## HfZrO4 in Pc, Ti on Hf's site next to interstitial H, polar orthorhombic phase, Hf and Zr in alternate (001) planes, charge -3, spin 1, about C1 symmetry, nucleus: Ti with 7 O at 2.18 to 2.42 Å, part of the defect and with the most spin
r2SCAN on HSE06 geometries results
remark: transition-metal guests' couplings missed their lab check; much of the isotropic part may be the PAW potential's error; the orbital term is left out, and may be large; in a test radical the isotropic part was over 25% off the all-electron value
A_iso(⁴⁷Ti): 19.3 MHz

## MgO (magnesium oxide), N(O)–Ti(Mg) complex, charge -1, spin 1, about C2 symmetry, nucleus: Ti with 1 N at 2.08 Å and 5 O at 2.19 to 2.20 Å, part of the defect and with the most spin
r2SCAN on HSE06 geometries results
remark: transition-metal guests' couplings missed their lab check; much of the isotropic part may be the PAW potential's error; the orbital term is left out, and may be large; in a test radical the isotropic part was over 25% off the all-electron value
A_iso(⁴⁷Ti): 20.9 MHz

## anatase (titanium dioxide), Co(Ti), charge -1, spin 2, about Cs symmetry, nucleus: Ti with 6 O at 1.92 to 1.99 Å, 3.7 Å from the atom with the most spin
r2SCAN on HSE06 geometries results
remark: hardly checked against measurements for such a metal; in a test radical the isotropic part was over 25% off the all-electron value
A_iso(⁴⁷Ti): -1.42 MHz
axial component of the ⁴⁷Ti hyperfine tensor, (A∥ − a_iso)/2: -0.36 MHz

## tetragonal strontium titanate, Mn(Ti), charge 0, spin 3/2, about C1 symmetry, nucleus: Ti with 6 O at 1.87 to 2.04 Å, 3.87 Å from the atom with the most spin, mean of 3 alike
DD-PBE0 on HSE06 geometries results
remark: hardly checked against measurements for such a metal; some of the distortion may be the host's own; its structure isn't quite that of the measured centre
A_iso(⁴⁷Ti): 0.87 MHz
axial component of the ⁴⁷Ti hyperfine tensor, (A∥ − a_iso)/2: 0.04 MHz

## 4H-SiC in P63mc, Ti on Si's site next to interstitial N, 4H polytype, charge +2, spin 1/2, on the quasi-cubic site of Si, about Cs symmetry, nucleus: Ti with 5 C at 1.96 to 2.79 Å, 1 N at 2.15 Å and 2 Si at 2.64 Å, part of the defect, 2.15 Å from the atom with the most spin
r2SCAN on HSE06 geometries results
remark: transition-metal guests' couplings missed their lab check; in a test radical the isotropic part was over 25% off the all-electron value
A_iso(⁴⁷Ti): 2.33 MHz
axial component of the ⁴⁷Ti hyperfine tensor, (A∥ − a_iso)/2: 0.56 MHz

## monoclinic hafnium oxide in P2₁/c, In(Hf)–Ti(Hf) complex, charge 0, spin 1/2, about C1 symmetry, nucleus: Ti with 7 O at 1.89 to 2.27 Å, part of the defect, 2.05 Å from the atom with the most spin
HSE results
remark: transition-metal guests' couplings missed their lab check; a lower, rearranged state exists; much of the isotropic part may be the PAW potential's error; the orbital term is left out, and may be large
A_iso(⁴⁷Ti): 3.53 MHz

## hexagonal lanthanum oxide in P3̄m1, Ti(La), charge 0, spin 1/2, about Cs symmetry, nucleus: Ti with 4 O at 1.91 to 2.03 Å, part of the defect and with the most spin
PBEsol on HSE06 geometries results
remark: transition-metal guests' couplings missed their lab check; much of the isotropic part may be the PAW potential's error; the orbital term is left out, and may be large
A_iso(⁴⁷Ti): 28.5 MHz

## baddeleyite (zirconia), N(O)–Ti(Zr) complex, charge 0, spin 1/2, on the O site with 3 Zr at a mean 2.09 Å, about C1 symmetry, nucleus: Ti with 6 O at 1.86 to 2.35 Å and 1 N at 1.96 Å, part of the defect, 1.96 Å from the atom with the most spin
HSE results
remark: transition-metal guests' couplings missed their lab check; this charge is never the stable one; much of the isotropic part may be the PAW potential's error; the orbital term is left out, and may be large
A_iso(⁴⁷Ti): 4.25 MHz